Formula & Space group & Method & Magnetization M [μB per atom] \\
\hline
CuZn2Ta2O8 & C2/c & r2SCAN & 0.08 \\